Simulation summary

crystal & system & functional & calculated E$_{gap}$ (thin slab, incl. surface states, before reaction) [eV] & HOMO level of the slab before the etch step (E$_{vac}$ = 0) [eV] & position of the slab's lowest empty level prior to reaction, with the vacuum level set to zero [eV] & calculated electronic band gap of the thin slab model at the end of the step, including surface states, with any evolved gas removed [eV] & vacuum-referenced energy of the slab's highest occupied state after reaction and desorption of any volatile product [eV] & lowest unoccupied orbital energy ε$_{LUMO}$ of the slab relative to E$_{vac}$ (post-step, any volatile product removed) [eV] \\
\hline
SiO$_{2}$(101) (α-cristobalite, 4.9 Cl/nm²) & etch step (*O)3SiCl + HF(g) + NH3(g) → (*O)3SiF + HCl(g) + NH3(g) (HF replacing Cl, with NH3 as the proton's relay), simulation cell of 1.63 nm² & HSE06-D3(BJ)//r2SCAN+rVV10 & 7.76 & -9.28 & -1.51 & 7.75 & -9.32 & -1.57 \\